| Formula | System | Functional | Remark | Result |
|---|---|---|---|---|
| aqueous GeH(GeH$_{3}$)$_{2}$–H + H2O reaction (Ge–H cleavage, germanium cluster model) | in neat water with 6 additional explicit waters, direct route without adduct formation | ωB97M-V/C-PCM//B3LYP-D4 | this method missed its lab check; the change with temperature is unreliable; ωB97M-V's barriers for Ge and SiGe are far above those from measured etch rates | log10 of the Eyring rate per bond in s⁻¹ (80 °C, in pure water) -19.4; log10 of the Eyring rate per bond in s⁻¹ (160 °C, in pure water) -15.0 |
| the aqueous cleavage of the Si-B bond of SiH2(OH)-BH3⁻ (a cluster model of boron-doped silicon) by HF | 3 further explicit waters, etchant at 1 mol/L, direct path with no adduct | PBE0-D3(BJ)/SMD//B3LYP-D4 | this method missed its lab check; the change with temperature is unreliable | log10 of the Eyring rate per bond in s⁻¹ (80 °C, 1 mol/L of etchant) 0.7 |